high-temperature hexagonal CsCuCl3: theory against experiment

Lattice constant a
- experiment: 7.212 Å (α, single crystal, 430 K, X-ray diffraction)
- experiment: 7.229 Å (α, single crystal, 470 K, X-ray diffraction)
- experiment: 7.245 Å (α, hexagonal perovskite, 466 K)
- calculated, DFT (PBE): 7.343 Å

Lattice constant c
- experiment: 6.15 Å (α, hexagonal perovskite, 466 K)
- experiment: 6.149 Å (α, single crystal, 470 K, X-ray diffraction)
- calculated, DFT (PBE): 6.038 Å